| compound | space group | theory | remark | highest zone-center phonon [cm-1] |
|---|---|---|---|---|
| C10H4Cl5NO2S | P-1 | rVV10 | without LO-TO splitting | 3124 |
| Ga4Fe3Ru | P4/mmm | PET-OMat-S (machine-learned potential) | without LO-TO splitting | 240 |